Simulation summary

Si(001)–SiO2 interface model 2, Si atom (bonded to 1 H at 1.46 Å and 3 O at 1.61 to 1.62 Å; 2.6 Å into the amorphous SiO2 from the interface) in a stack / r2SCAN ΔSCF on HSE06 geometries (remark: atoms' shifts narrowly missed their lab check; one small model of the interface; the frozen core made Si's shifts 12% too large in test molecules; includes this model's interface dipole) / Si 2p chemical shift from the average binding energy in the bulk-like region of the elemental Si 3.18 eV